{"formula": "SiO₂ film on the Si(110) substrate", "case": "Si atom (bonded to 1 O at 1.66 Å and 3 Si at 2.32 to 2.35 Å; 4.9 Å from the defect's centre; 1.1 Å into the Si from the interface) at interstitial H (charge -1; 0.3 Å into the Si from the interface) in a stack", "xc": "r²SCAN ΔSCF on HSE06 geometries", "remark": "atoms' shifts narrowly missed their lab check; one small model of the interface; the frozen core made Si's shifts 12% too large in test molecules", "defect-induced shift in the Si 2p binding energy of the same atom [eV]": -0.28}
{"formula": "gaseous Si(SiH3)Cl", "case": "name: chloro(silyl)silicon", "xc": "binary-encounter-Bethe (BEB) theory on G0W0 levels//ωB97X-D3(BJ)", "remark": "this method missed its lab check", "peak value of the total electron ionisation cross-section Q_ion [Å²]": 12.2}
{"formula": "fluorinated α-Al2O3(0001), with 15.3 F per nm²", "case": "ligand transfer F* + AlCl(CH3)2 → CH3* + AlFCl(CH3), which hands CH3 to a top Al atom (originally bonded to 3 O and 3 F; already with 2 CH3 in place of as many F), 1.37 nm² cell", "xc": "r²SCAN+rVV10", "remark": "a surface atom is also pulled from its site; other bonds change too", "zero-point contribution to the reaction energy with reactants and products both at infinite separation [eV]": -0.01}
{"formula": "wurtzite AlN alloyed with Mg and Zr at 16.7% and 16.7% of the cation sites, respectively", "case": "(0001) film, ε_xx = ε_yy = -3%, single SQS cell (Al₃₂Mg₈Zr₈N₄₈), lowest unconstrained switching pathway found, 48 f.u. switched", "xc": "DFT-LDA", "remark": "not checked against measurements", "polarization switching barrier [meV per formula unit]": 66.8}
{"formula": "hydroxylated monoclinic HfO2(-111), with 2.3 terminal OH and 2.3 bridging OH per nm²", "case": "surface O atom (bonded to Hf, and to W of the adsorbate; 0.2 Å above the adsorbate-free surface's top heavy atom) beside reacted WCl6 (split into Cl5W (on Hf and O) and Cl (on Hf)), coverage 0.76 per nm²", "xc": "r²SCAN ΔSCF on r²SCAN+rVV10 geometries", "remark": "its lab check passed, but had no case like this; other products may be lower; less sure, as electrons probably drifted into a level that the hole pulls down", "E_B(O 1s) (adsorbate-free surface E_vac = 0, calibrated to one experimental line) [eV]": 536.59, "O 1s CLS relative to the substrate component [eV]": 1.39, "final-state contribution to the O 1s core-level shift relative to the substrate peak [eV]": -0.43}
{"formula": "SiCl₄* → SiCl₃* + Cl* on the Si-terminated CoSi₂(111) surface with 3.4 acac/nm² preadsorbed", "case": "1.49 nm² cell, acac: acetylacetonate", "xc": "harmonic transition-state theory on RPBE//rev-vdW-DF2", "remark": "the surface itself rearranges; the layer rearranges into a lower form than its reference; the layer has a lower arrangement that the search missed; the barrier may be too high, as the path starts above the reactants' lowest state; counts from the reactant's rearranged layer; the top may be too high, as its layer is in a higher form than the reactant's; the barrier may be too low, as DFT didn't follow the whole path; may be too fast, as any rise to the separated fragments isn't counted; the reactant is unbound in this method, so this means little", "200 °C forward rate constant, log10(k/s⁻¹)": -6.8, "300 °C forward rate constant, log10(k/s⁻¹)": -3.3, "400 °C forward rate constant, log10(k/s⁻¹)": -0.8}
{"formula": "bare Rh(111)", "case": "Cl atom (bonded to Mo, and to 2 Rh of the surface; one of 2 alike) of intact adsorbed MoCl5, coverage 1.01 per nm²", "xc": "r²SCAN ΔSCF on r²SCAN+rVV10 geometries", "remark": "its lab check passed, but had no case like this; includes a rearrangement of the slab", "Cl 2p3/2 BE (vs. E_F, one-point calibration to experiment) [eV]": 198.59}
{"formula": "Zr diffusion along the coincidence interface of Cu(001) with TiN(001)", "case": "surface cell ratio 13:9, misorientation 33.7°, ε1 = 1.5% and ε2 = 1.5% in TiN", "xc": "r²SCAN", "remark": "this method missed its lab check; an idealized interface", "relative energy of substitutional Zr, referenced to the most stable Zr state there [eV]": 0.00, "energy difference between the substitutional Zr–vacancy pair on Cu sites and the most stable state of Zr there [eV]": 0.01, "ΔE_int for Zr (interstitial or interstitialcy, relative to the most stable Zr state there) [eV]": 0.17}
{"formula": "perovskite-type SrTiO₃ in which barium replaces 4 of the strontium atoms in 8 formula units", "case": "one quasi-random cell, (111) film at -2% biaxial strain, space group Cc, pseudocubic axes a ≤ b ≤ c", "xc": "r²SCAN+rVV10", "remark": "not checked against measurements; functionals disagree on whether it's polar; for one orientation of the dopants; omits the quantum motion that keeps real SrTiO3 non-polar; includes local shifts around the defects", "mean Ti polar displacement ⟨u_a⟩ [angstrom]": 0.051, "average Ti polar off-centering along b [angstrom]": 0.051, "avg. Ti polar shift ∥ c [angstrom]": 0.052}
{"formula": "ZrSiO4", "sg": "I41/amd", "case": "La on Zr's site next to N on O's site, charge +1, spin 1/2, about C1 symmetry, nucleus: Zr with 7 O at 2.04 to 2.50 Å and 1 N at 2.26 Å, 2.26 Å from the atom with the most spin", "xc": "HSE", "remark": "a lower, rearranged state exists; the isotropic part is numerically unsure by about 3 MHz; the isotropic part lacks core polarization", "isotropic component of the ⁹¹Zr hyperfine tensor [MHz]": 9.48}
{"formula": "amorphous In-Ga-Zn oxide (In:Ga:Zn = 1:3:6)", "case": "O atom (neighbours Zn at 1.92 Å (which has 4 O), Zn at 1.92 Å (4 O), Zn at 1.96 Å (4 O), In at 2.15 Å (6 O); 2.64 Å from the defect) at an O vacancy (charge +2; the missing O was bonded to 1 Ga and 2 Zn; nearest metals Zn at 2.3 Å, Zn at 2.4 Å, Ga at 2.5 Å, Zn at 2.9 Å and Ga at 3.0 Å), 1 eV broadening, energy scale calibrated to ZnO's measured peak", "xc": "r²SCAN with half a core hole", "remark": "not checked against measurements; a learned potential made the glass", "O K-edge XANES peak height (absolute cross section, peak 1 of 3) [Mb]": 0.61, "O K-edge absorption cross section at the 2nd of 3 peaks [Mb]": 1.04, "peak absorption cross section σ_peak at the oxygen K edge (3rd peak out of 3) [Mb]": 1.13}
{"formula": "iridium monosilicide", "sg": "Pnma", "case": "vacancy-assisted vanadium migration, at an Ir lattice site with a paired Ir vacancy, cell axes ordered b < a < c", "xc": "RPBE on r²SCAN geometries", "remark": "the same calculation in r2SCAN missed its lab check; an upper bound", "activation energy of diffusion at a fixed vacancy concentration [eV]": 2.75}